First-principles data

Sr2Au6AlSi (space group R-3m) by DFT-r2SCAN → permittivity at 633 nm (ε1) -9.5, permittivity at 633 nm (ε2) 14
MnIr2Ga4 (space group R-3m) by DFT-r2SCAN → permittivity at 633 nm (ε1) -5.0, permittivity at 633 nm (ε2) 17
MnFe2(PO4)3 (space group C2/c) by r²SCAN+U → energy above hull 50 meV/atom, density 3.50 g/cm³
EuMoO4F (space group P2_1/c) by DFT-r2SCAN → elastic constant (C44) 29.8 GPa, elastic constant (C55) 37.8 GPa, elastic constant (C66) 34.5 GPa, elastic constant (C15) -4.2 GPa, elastic constant (C25) 1.9 GPa, elastic constant (C35) -12.6 GPa
Ba2VSe5 (space group Cm) by r²SCAN+rVV10 → unscreened plasma energy of free electrons 1.76 eV, least unscreened plasma energy over polarisations 0.18 eV, lowest plasmon 10.15 eV, interband onset 0.54 eV, sunlight absorbed by an opaque piece 69 %, daylight through a 10 nm film 47 %
pyrochlore Am2Hf2O7 by DFT-r2SCAN → volume 13.6 Å³ per atom
Cs5NbS4Br2 (space group Amm2) by r²SCAN+rVV10 → electrons per atom (filled shells, Cs 5p) 6.0, band centre from the valence band top (filled shells, Cs 5p) -7.51 eV, electrons per atom (filled shells, Nb 4d) 3.8, electrons per atom (filled shells, S 3p) 4.9, band centre from the valence band top (filled shells, S 3p) -1.11 eV, electrons per atom (filled shells, Br 4p) 5.8
BaAu2Zn3 (space group P6/mmm) by DFT-r2SCAN → absorption of a small sphere in water (400 to 700 nm) 22 μm²/μm³, absorption of a small sphere in water (700 to 1350 nm) 3.2 μm²/μm³
HgCrSbCl6 (space group P312) by DFT-HSE06 → calculated least direct gap 2.16 eV, calculated band gap with spin-orbit coupling 2.08 eV
KYb(C2O4)2·4H2O (space group C2/c) by DFT-HSE06 → calculated band gap 4.62 eV
SnTa3Te6 (space group P63/mcm) by r²SCAN+rVV10 → field gradient Vzz (Sn) 3.64 ×10²¹ V/m², field gradient's asymmetry (Sn) 0.00, field gradient Vzz (Te) 9.36 ×10²¹ V/m², field gradient's asymmetry (Te) 0.65
BaLaAuSe3 (space group Cmcm) by r²SCAN+rVV10 → field gradient Vzz (Ba) -2.69 ×10²¹ V/m², field gradient's asymmetry (Ba) 0.52, quadrupole coupling size (Ba) 15.4 MHz, highest NQR line (Ba) 8.02 MHz, field gradient Vzz (La) 3.32 ×10²¹ V/m², field gradient's asymmetry (La) 0.37
Tl2ScIO8 (space group Cmmm) by DFT-r2SCAN → energy above hull 65 meV/atom, cohesive energy 3.86 eV/atom, density 7.33 g/cm³, formation energy with spin-orbit coupling -1.157 eV/atom
Ba6IrN (space group C2/m) by r²SCAN+rVV10 → mean Bader basin volume (Ba) 47.5 Å³, mean Bader basin volume (Ir) 44.6 Å³, mean Bader basin volume (N) 20.6 Å³
KPb2UBr8 (space group P2/m) by r²SCAN+U → electrons per atom (filled shells, K 3p) 6.0, band centre from the valence band top (filled shells, K 3p) -13.72 eV, electrons per atom (filled shells, Pb 6s) 2.0, band centre from the valence band top (filled shells, Pb 6s) -8.12 eV, electrons per atom (filled shells, Pb 6p) 1.3, electrons per atom (filled shells, U 6d) 1.7
Sn2AsSe (space group I41/amd) by r²SCAN+rVV10 → absorption of a small sphere in water (400 to 700 nm) 8.8 μm²/μm³, absorption of a small sphere in water (700 to 1350 nm) 4.7 μm²/μm³
Cs4KAt5 (space group I4/mmm) by r²SCAN+rVV10 → energy of formation -1.54 eV per atom
RbMn2PuI8 (space group P-3) by r²SCAN+U → quadrupole coupling size (Mn) 23.3 MHz, highest NQR line (Mn) 6.99 MHz
Sc2Pt2InGa3 (space group Cm) by DFT-r2SCAN → shear modulus 51.8 GPa, Young's modulus 136 GPa, Poisson ratio 0.31, density 9.38 g/cm³, hydrostatic bulk modulus 121 GPa, universal anisotropy index 0.90
CsSrBiBr6 (space group P312) by r²SCAN+rVV10 → band centre from the valence band top (filled shells, Br 4p) -1.10 eV
Y2InAl2 (space group Cmmm) by DFT-r2SCAN → interband ε2 (3 eV) 18, interband ε2 (5 eV) 7.1
Y2Pd3PtSi4 (space group P-4m2) by DFT-r2SCAN → nearest neighbours (Pd–Si) 2.40 Å, nearest neighbours (Pt–Si) 2.46 Å, nearest neighbours (Y–Si) 3.16 Å
Nb2SiTe4 (space group P2/m) by r²SCAN+rVV10 → shear modulus 25.2 GPa, Young's modulus 62.5 GPa, Poisson ratio 0.24, density 6.64 g/cm³, hydrostatic bulk modulus 30.0 GPa, universal anisotropy index 8.7
α-Rb2Al2O(BO3)2 by DFT-r2SCAN → bulk modulus 38 GPa
K3La2DyTe6 (space group C2/m) by r²SCAN+rVV10 → electron density of states mass 1.4 m_e, effective density of conduction states at 300 K 4.2e+19 per cm³, distance to the next conduction band 0.15 eV, hole mass 0.70 m_e, hole density of states mass 1.2 m_e, effective density of valence states at 300 K 3.5e+19 per cm³
C7H5AgN4 (space group P2_1/c) by r²SCAN+rVV10 → electron density of states mass 2.0 m_e, effective density of conduction states at 300 K 7.4e+19 per cm³, distance to the next conduction band 0.20 eV, hole mass 31 m_e, hole density of states mass 21 m_e, effective density of valence states at 300 K 2.4e+21 per cm³
NaAgSnBr6 (space group P312) by r²SCAN+rVV10 → mean electron mass 0.53 electron masses
La8YIn2 (space group Immm) by DFT-r2SCAN → mean Bader basin volume (La) 34.0 Å³, mean Bader basin volume (Y) 33.8 Å³, mean Bader basin volume (In) 40.7 Å³
Sr3CoIrO6 (space group C2/c) by r²SCAN+U shifted to the HSE06 gap → refractive index at long wavelengths 2.17, electronic permittivity 4.70, refractive index at 589 nm 1.92, birefringence at long wavelengths 0.201, birefringence at 589 nm 0.507, onset of direct absorption at 1 per μm 1.83 eV
K3AlSb2 (space group Ibam) by r²SCAN+rVV10 → field gradient Vzz (Al) -0.164 ×10²¹ V/m², field gradient's asymmetry (Al) 0.06, quadrupole coupling size (Al) 0.580 MHz, highest NQR line (Al) 0.174 MHz, field gradient Vzz (Sb) -17.0 ×10²¹ V/m², field gradient's asymmetry (Sb) 0.26
Ba3AlS4Cl (space group Pnma) by r²SCAN+rVV10 → mean electron mass 0.89 electron masses
C18S2F10 (space group P-1) by r²SCAN+rVV10 → nearest neighbours (C–F) 1.33 Å, nearest neighbours (C–C) 1.38 Å, nearest neighbours (C–S) 1.73 Å